Simulation summary

Compound & Space group & Case & Functional & Remark & Result \\
\hline
Sb adatom on Pd(100) & - & - & transition-state theory on RPBE with PBEsol's prefactor & the same calculation in r2SCAN+rVV10 missed its lab check on barriers; the program warned about an electronic state; the slab's magnetism may be an artefact; the prefactor is assumed, and may be tenfold off & rate per path of exchange with a surface atom (25 °C) 0.046 s⁻¹; rate per path of exchange with a surface atom (100 °C) 28 s⁻¹; rate per path of exchange with a surface atom (250 °C) 41000 s⁻¹; rate per path of exchange with a surface atom (400 °C) 2.3e+06 s⁻¹ \\
gaseous Ce2(dme)3(hfac)6 & - & from the crystal with space group P21/c, 2 formula units per primitive cell, an ordered model of a disordered crystal & rev-vdW-DF2 & - & dipole moment 6.79 D; mean Ce-O bond length 2.546 Å \\
amorphous oxide of In and Zn in the atomic ratio 5:1 & - & O atom (bonded to 3 In; 3.14 Å from the defect) at interstitial H (charge -1; as a hydroxyl; nearest metals Zn at 2.4 Å, In at 2.6 Å, In at 2.9 Å, In at 3.0 Å and In at 3.0 Å) & r²SCAN & not checked against measurements; a learned potential made the glass; the structure isn't a minimum in HSE06; it may ionize in a larger cell; metals trap two of the electrons, and in HSE06 such forms are almost never as stable as charge +1; includes a lasting rearrangement of the glass; without the cell's charged background, about 0.2 eV higher per unit of positive charge; with the core hole its sign may differ & initial-state O 1s binding-energy shift (relative to its element's mean in the defect-free film) -0.32 eV; initial-state O 1s binding-energy shift (relative to the same atom without the defect) 0.08 eV \\
hexagonal silicon carbide & P6$_3$mc & substitutional N on the Si site at the C core of the basal 90° Shockley partial dislocation, 4H polytype, Burgers vector 1/3⟨1-100⟩, line along ⟨11-20⟩, glide plane (0001), core structure: glide set, with the single-period reconstruction, one defect per 12.3 Å of line & r²SCAN & this method missed its lab check in Si & binding energy to the dislocation (positive if they attract, Fermi level 0.51 eV above the valence band) 2.17 eV; binding energy to the dislocation (positive if they attract, Fermi level 2.07 eV above the valence band) 2.36 eV \\
diffusion of the pair of substitutional As and a vacancy on Si sites in bulk tetragonal WSi2 & - & - & GGA-PBEsol & the same calculation in r2SCAN missed its lab check & migration barrier 0.99 eV \\
HF-mediated scission of the Si–O bond of Si(CH$_2$CH$_2$CF$_3$)(OH)$_2$-OSiH$_3$, a cluster model of a low-κ film or a silane monolayer, in water & - & 3 added explicit waters, c(etchant) = 1 mol/L, along the associative path & r2SCAN-D4/SMD//B3LYP-D4 & this method missed its lab check; in ωB97M-V/SMD it lies below a neighboring minimum, so is no barrier from that side & Gibbs energy of the second transition state relative to the separated reactants (H transfer, 25 °C) 45.5 kJ/mol; Gibbs energy of the third transition state relative to the separated reactants (Si-O breaks, 25 °C) 51.1 kJ/mol \\
monoclinic hafnium oxide & P2$_1$/c & pair made of the Hf vacancy and W at the Hf position, spin magnetic moments of 0 and 1 μB in charge states 0 and -1, respectively & r²SCAN & one charge is never the lowest (negative U); such energies were too low in their lab check & vertical emission energy if radiative (electron capture at charge 0) 0.70 eV \\
elementary step MoO(OH)Cl$_2$* + * → MoO$_2$Cl$_2$* + H* on Mo$_5$Si$_3$(110) with Si termination & - & - & harmonic transition-state theory on r2SCAN+rVV10//rev-vdW-DF2 & the same calculation in rev-vdW-DF2 missed its lab check on barriers; a bond is so stretched that an adsorbate may be little more than its pieces & log10 of the forward rate constant in s⁻¹ (200 °C) -1.3; log10 of the forward rate constant in s⁻¹ (300 °C) 1.3; log10 of the forward rate constant in s⁻¹ (400 °C) 3.0 \\
the reaction Ir(CH2CHCH2)(CO)3* → Ir(CO)3* + CH2CHCH2* on Ir(111) precovered with 5.6 NH per nm² & - & 1.61 nm² cell & harmonic transition-state theory on optB88-vdW//rev-vdW-DF2 & the same calculation in rev-vdW-DF2 missed its lab check on clean surfaces' barriers; a bond is so stretched that an adsorbate may be little more than its pieces; a ligand is bound by another atom than usual; the layer rearranges into a higher form than its reference, and a lower one may exist; an adsorbed state may be short-lived; the layer has a lower arrangement that the search missed; the barrier may be far too high, as the path may not begin at the reactant's lowest pose; the search may have missed a lower arrangement of the layer; the barrier may be far too high, as the top wasn't joined to the reactant; no saddle, as the path falls straight to the products; may be too fast, as any rise to the separated fragments isn't counted & log10 of the forward rate constant in s⁻¹ (200 °C) 2.6; log10 of the forward rate constant in s⁻¹ (300 °C) 4.3; log10 of the forward rate constant in s⁻¹ (400 °C) 5.5 \\
rutile (titanium dioxide) & - & Rh at the Ti position, charge 0, spin 1/2, about C2h symmetry, nucleus: O with 2 Ti at 1.90 to 1.96 Å and 1 Rh at 2.00 Å, 2.0 Å from the atom with the most spin, mean of 2 alike & PBEsol on HSE06 geometries & - & isotropic ¹⁷O hyperfine coupling a -1.17 MHz; axial ¹⁷O hyperfine coupling b (A∥ = a + 2b) -3.96 MHz; quadrupole coupling eQVzz/h of ¹⁷O -4.80 MHz; net spin on the atom (in its Voronoi cell) 0.020 electrons \\
dissociation of adsorbed Rh(CH$_2$CHCH$_2$)(CO)$_2$ to adsorbed Rh(CO)$_2$ and CH$_2$CHCH$_2$ on the Rh(211) surface with CO preadsorbed at a coverage of 7.5 nm⁻² & - & lateral cell area: 1.07 nm² & optB88-vdW//rev-vdW-DF2 & the same calculation in rev-vdW-DF2 missed its lab check on clean surfaces' barriers; the layer rearranges into a higher form than its reference, and a lower one may exist & activation barrier from the adsorbed reactant 0.75 eV; energy of the transition state relative to the gas-phase reactant -1.65 eV \\
3R-molybdenum disulfide & - & K interstitial defect, Δμ$_i$ = 0 for all elements, relative to the elemental phases & rev-vdW-DF2 with HSE06 band edges & a lower state may be missing; not converged with the cell's size; not checked against measurements & formation energy with Fermi level in mid gap 1.13 eV; most stable charge with Fermi level in mid gap 1 e \\
amorphous InGaZnO$_4$ with a surface OH density of 6.9 nm⁻² & - & band of the Si-N stretch of NH bonded to C and Si (mixed with the rock of SiH2 bonded to N and O; one mode per cell) at the reacting site before the step O-H* + O-SiH2(NHtBu)* → (O)2SiH2* + tBuNH2 (earlier: SiH2(NHtBu)2 binds at O-H and loses NHtBu as tBuNH2), A$_{cell}$ = 1.2 nm² & r2SCAN+rVV10 & such values missed their lab check in r2SCAN+rVV10; one small patch, and a learned potential made the glass & harmonic wavenumber 617 cm-1 \\
amorphous In-Ga-Zn-O (In:Ga:Zn = 2:1:1) & - & In atom (bonded to 5 O; to 6 O without the defect; 2.52 Å from the defect) at an O vacancy (charge +2; the missing O was bonded to 3 In and 1 Ga; nearest metals In at 2.2 Å, In at 2.3 Å, Ga at 2.4 Å, In at 2.5 Å and In at 3.3 Å) & r²SCAN & such values missed their lab check, which had only other elements; a learned potential made the glass & quadrupole coupling C_Q of ¹¹⁵In -143 MHz; field-gradient asymmetry η 0.58 \\
first intermediate in the aqueous cleavage of the Si-Ge bond of SiH2(GeH3)-GeH3 (a cluster model of SiGe) by F⁻ with NH4⁺ & - & 3 further explicit waters, etchant at 1 mol/L, its parts already together, associative path; at this point: adduct & B3LYP-D4/C-PCM & - & Si-Ge distance (bond to the leaving group) 2.551 Å; Si-F distance (new bond) 1.841 Å; angle between the new bond and the bond to the leaving group 176 degrees \\
MgO & Fm-3m & N on O's site, net spin 2 μB at charge +1 and 1 μB at charge 0 & HSE & such energies were too low in their lab check & vertical emission energy if radiative (electron capture at charge +1) 4.24 eV; vertical photoionization energy (electron release from charge 0) 6.53 eV; vertical photoionization energy (hole release from charge +1) 2.30 eV \\